First-principles data

crystal; symmetry; method; result
FIn3O4; #9; r2SCAN; conduction-band effective mass 0.24 m0
Cs2H2Te; #15; HSE06; calculated Eg 3.53 eV
Al2Mn3Si3; #2; r2SCAN; ΔEf -0.24 eV atom⁻¹
Bi2O8TlU; #65; r2SCAN; "U–O nearest-neighbor distance 2.06 Å; Tl–O nearest-neighbor distance 2.07 Å; Bi–O nearest-neighbor distance 2.26 Å"
Au4Ba3Mg2Sr2; #164; r2SCAN+rVV10; "barium 5p occupation number per atom 6.0; EF-referenced center of mass of the occupied Ba 5p partial DOS -14.15 eV; gold 5d occupation number per atom 9.9; EF-referenced center of mass of the occupied Au 5d partial DOS -4.82 eV"
AuCaLaTe3; #63; r2SCAN+rVV10; bulk modulus 42 GPa
C12H14Cl6N2Pu; #2; r2SCAN+rVV10; magnetic moment 0.11 μB per atom
PrMg2Cu9; P63/mmc; r2SCAN; ΔEf -0.15 eV atom⁻¹